DFT results

With r2SCAN meta-GGA, we obtain for monoclinic ordered Sc3Zr0.5Ti0.5O in Cm, no. 8 (with the lattice vectors of Sc6HfZrO2) an elastic Debye temperature of 431.1 K.
Calculations on tetragonal Al2SSe2 in I41md, no. 109 with GGA-PBEsol yield an elastic Debye temperature of 227.5 K.
With HSE12s, we obtain for orthorhombic ordered Mg0.25Zn0.75S0.5Se0.5 in Pmm2, no. 25 (with the lattice vectors of CdZn3S2Se2) an elastic Debye temperature of 308.9 K.
Calculations on tetragonal IrTa2 in I4/mmm, no. 139 with r2SCAN meta-GGA yield an elastic Debye temperature of 210.6 K.
Calculations on V4Cu in Fmmm (at 12 GPa) with r2SCAN meta-GGA yield an elastic Debye temperature of 431.7 K.
Calculations on alpha-PbO2-type TiO2 with GFN1-xTB (tight binding) yield an elastic Debye temperature of 664.7 K. Measurements on TiO2 (phase not stated) find a Debye temperature of 760 K (limit as T approaches 0 K).
Calculations on hexagonal PbGeTeO6 in P-6c2, no. 188 with GGA-PBEsol yield an elastic Debye temperature of 359.1 K.
Calculations on orthorhombic FeSi2 in Cmce, no. 64 with GGA-PBEsol yield an elastic Debye temperature of 743.0 K. In experiments on it, the Debye temperature is 613 K (calorimetric).
Calculations on orthorhombic NiCaSi2 in Cmcm, no. 63 with GGA-PBEsol yield an elastic Debye temperature of 494.8 K.
With GGA-PBEsol, we obtain for monoclinic In3Sc6Cd2Mg in C2/m, no. 12 an elastic Debye temperature of 296.3 K.
Calculations on orthorhombic Al2MoTi3 in Cmmm, no. 65 with GGA-PBEsol yield an elastic Debye temperature of 456.6 K.
With GGA-PBEsol, we obtain for tetragonal Be2Hg2MgS5 in I-4m2, no. 119 an elastic Debye temperature of 271.9 K.
With MACE-MPA-0 (machine-learned potential), we obtain for AlIn5P4Sb2 in Cm an elastic Debye temperature of 249.2 K.
With AM05, we obtain for trigonal ordered Cd0.25Mg0.5Zn0.25S in P3m1, no. 156 an elastic Debye temperature of 293.1 K.
With HSE06 hybrid DFT, we obtain for triclinic Ca2Se3 in P-1, no. 2 an elastic Debye temperature of 248.7 K.
With r2SCAN meta-GGA, we obtain for orthorhombic Al4PdCo2 in Imm2, no. 44 an elastic Debye temperature of 432.5 K.